DFT results

RuSi (space group Pm-3m) was studied in RPBE on rescaled r2SCAN geometries (remark: not checked against measurements), where its bulk ballistic conductance per area at 300 K (along [100]) equals 0.444 ×10¹⁵ S/m².